DFT results

trigonal La6SbAs2Br6 (P-31m, No. 162) by PET-MAD-S 1.6 (machine-learned potential) (remark: doubtful: it includes the strain energy of another functional's geometry) -> mixing enthalpy with respect to P-3m1 La2SbBr2 and P-3m1 La2AsBr2 4.753 meV atom⁻¹